Within LDA, Cd4SSe3 (P3m1, trigonal) (remark: doubtful: it includes the strain energy of another functional's geometry) is found to have a formation energy from the elements of -0.56 eV/atom.
Within HSE06, Mo3ZrSe2Te6 (P3m1, trigonal) (remark: doubtful: it includes the strain energy of another functional's geometry) is found to have a formation energy from the elements of -0.55 eV/atom.
Within HSE06, Ga3CuAs2Se2 (P-4m2, tetragonal) is found to have a formation energy from the elements of -0.54 eV/atom.
Within r2SCAN, Cd5SrP4 (P-3m1, trigonal) is found to have a formation energy from the elements of -0.38 eV/atom.